First-principles data

With r2SCAN+rVV10//rev-vdW-DF2, we obtain for the reaction Mo(CH2CHCH2)Cp(CO)2* → Mo(CH2CHCH2)Cp(CO)* + CO* on Mo(321) precovered with 10.8 H per nm² (1.67 nm² surface supercell) (remark: the same calculation in rev-vdW-DF2 missed its lab check on clean surfaces' barriers; the saddle has no imaginary mode on a rigid slab) an apparent activation energy relative to the gas-phase reactant of -3.20 eV and a ΔETS relative to the clean surface (gas-phase reference for both) of 2.65 eV.

With RPBE//rev-vdW-DF2, we obtain for the reaction Ru(CH2CHCH2)2(cod)* → Ru(CH2CHCH2)(CH2CHCH)(cod)* + H* on Ru(0001) precovered with 7.5 CO per nm² (1.59 nm² cell, cod: 1,5-cyclooctadiene) (remark: any barrier to entering the layer is left out) an apparent activation energy relative to the gas-phase reactant of 2.44 eV.